Computed values

Formula & System & Theory & Remark & Result \\
\hline
GaF$_3$(01$\bar{1}$2) surface at its five-coordinated site & reaction Ga* + 3 F* + 3 HNMe2(g) → Ga vacancy + Ga(NMe2)3(g) + 3 HF(g) at a top Ga atom (originally bonded to 5 F), 2.01 nm² cell & RPBE//r²SCAN+rVV10 & r2SCAN+rVV10 missed its lab check on which materials etch & overall reaction energy per removed atom 4.17 eV \\
one Hf atom on a free-standing pristine SnS$_2$ monolayer with the octahedral 1T structure & - & rev-vdW-DF2 on r²SCAN+rVV10 geometries & not checked against measurements; a trap on the path costs more to leave; assumes that the spin changes freely & through-plane migration barrier across the sheet from the landing site 1.32 eV \\